Simulation summary

Within r²SCAN with semicore states, an In atom (bonded to 6 O at 2.11 to 2.40 Å) (the higher in coupling of 2 such) in amorphous indium gallium zinc oxide with an atomic ratio of In:Ga:Zn = 5:1:3 (defect-free, melt-quenched sample 1) (remark: such values missed their lab check, which had only other elements; a learned potential made the glass) is found to have a ¹¹⁵In quadrupole coupling C_Q (eQV_zz/h) of 116 MHz.
An In atom (bonded to 5 O; to 6 O without the defect; 2.87 Å from the defect) at an O vacancy holding one H (charge -1; as H on metal; the missing O was bonded to 2 In and 1 Ga; nearest metals In at 1.6 Å, In at 2.0 Å, In at 2.9 Å, In at 3.5 Å and Ga at 3.5 Å) in low-density a-InGaZnO₄ model with ρ = 5.24 g·cm⁻³ was studied in LAK on r²SCAN geometries (remark: such values missed their lab check, which had only other elements; a learned potential made the glass; metals trap two of the electrons, and in HSE06 such forms are almost never as stable as charge +1), where its ¹¹⁵In quadrupole coupling C_Q (eQV_zz/h) equals 397 MHz.
Within HSE06 on r²SCAN geometries, an In atom (with a share of the trapped electrons; neighbours O at 2.16, 2.17 and 2.18 Å; nearest metal Zn at 3.11 Å; 2.23 Å from the defect) at an O vacancy holding one H (charge -1; as H on metal; the missing O was bonded to 2 In and 1 Ga; nearest metals Ga at 1.8 Å, In at 2.2 Å, In at 2.4 Å, Ga at 3.4 Å and Zn at 3.5 Å) in amorphous In-Ga-Zn oxide (In:Ga:Zn = 3:1:2) (remark: such values missed their lab check, which had only other elements; a learned potential made the glass; it may ionize in a larger cell; metals trap two of the electrons, and in HSE06 such forms are almost never as stable as charge +1) is found to have a ¹¹⁵In quadrupole coupling C_Q (eQV_zz/h) of -227 MHz and a quadrupolar asymmetry of 0.46.
An In atom (bonded to 5 O; to 6 O without the defect; 3.65 Å from the defect) at interstitial H (charge +1; as a hydroxyl; nearest metals Zn at 2.2 Å, Zn at 2.6 Å, In at 2.6 Å, In at 2.7 Å and In at 2.8 Å) in amorphous In-Ga-Zn oxide (In:Ga:Zn = 4:2:3) was studied in HSE06 on r²SCAN geometries (remark: such values missed their lab check, which had only other elements; a learned potential made the glass; the sign means little, as η is near 1), where its ¹¹⁵In quadrupole coupling C_Q (eQV_zz/h) equals -250 MHz.
Within r²SCAN with semicore states, an In atom (bonded to 5 O at 2.07 to 2.28 Å) in amorphous indium gallium zinc oxide with an atomic ratio of In:Ga:Zn = 2:2:1 (defect-free, melt-quenched sample 2) (remark: such values missed their lab check, which had only other elements; a learned potential made the glass; the sign means little, as η is near 1) is found to have a ¹¹⁵In quadrupole coupling C_Q (eQV_zz/h) of 264 MHz.
Within DFT (r2SCAN), an In atom (bonded to 6 O; to 5 O without the defect; 2.58 Å from the defect) at interstitial H (charge +1; as a hydroxyl; nearest metals In at 2.5 Å, In at 2.6 Å, In at 2.7 Å, In at 2.7 Å and In at 2.7 Å) in amorphous In2O3 (remark: such values missed their lab check, which had only other elements; a learned potential made the glass) is found to have a ¹¹⁵In quadrupole coupling C_Q (eQV_zz/h) of 112 MHz and a quadrupolar asymmetry of 0.63.
Within DFT (r2SCAN), an In atom (bonded to 5 O and 1 H; to 6 O without the defect; 2.28 Å from the defect) at interstitial H (charge -1; as H on metal; nearest metals In at 1.8 Å, In at 2.3 Å, Zn at 2.4 Å, Zn at 3.0 Å and Zn at 3.1 Å) in amorphous In-Ga-Zn oxide (In:Ga:Zn = 2:1:1) (remark: such values missed their lab check, which had only other elements; a learned potential made the glass; usually not the lowest form at this charge) is found to have a ¹¹⁵In quadrupole coupling C_Q (eQV_zz/h) of 278 MHz and a quadrupolar asymmetry of 0.81.
An In atom (bonded to 5 O; 3.00 Å from the defect) at an O vacancy holding one H (charge -1; as H on metal; the missing O was bonded to 4 In; nearest metals Ga at 1.7 Å, In at 1.7 Å, In at 1.8 Å, In at 3.2 Å and Zn at 3.6 Å) in amorphous indium gallium zinc oxide with an atomic ratio of In:Ga:Zn = 4:1:1 was studied in DFT (r2SCAN) (remark: such values missed their lab check, which had only other elements; a learned potential made the glass; it may ionize in a larger cell; metals trap two of the electrons, and in HSE06 such forms are almost never as stable as charge +1; the sign means little, as η is near 1), where its ¹¹⁵In quadrupole coupling C_Q (eQV_zz/h) equals -380 MHz and its quadrupolar asymmetry equals 0.97.
Within DFT (r2SCAN), an In atom (neighbours O at 2.13, 2.14, 2.17, 2.22 and 2.24 Å; nearest metal Zn at 3.18 Å; 2.02 Å from the defect) at an O vacancy (charge +2; the missing O was bonded to 2 In and 1 Ga; nearest metals Ga at 2.0 Å, In at 2.0 Å, In at 2.9 Å, In at 3.4 Å and Ga at 3.5 Å) in amorphous In-Ga-Zn oxide (In:Ga:Zn = 1:2:1) (remark: such values missed their lab check, which had only other elements; a learned potential made the glass; includes a lasting rearrangement of the glass) is found to have a ¹¹⁵In quadrupole coupling C_Q (eQV_zz/h) of -156 MHz and a quadrupolar asymmetry of 0.72.
An In atom (bonded to 6 O at 2.04 to 2.30 Å) in a-In-Ga-O (cation ratio In:Ga = 3:1) (defect-free, melt-quenched sample 3) was studied in HSE06 on r²SCAN geometries (remark: such values missed their lab check, which had only other elements; a learned potential made the glass), where its ¹¹⁵In quadrupole coupling C_Q (eQV_zz/h) equals 212 MHz.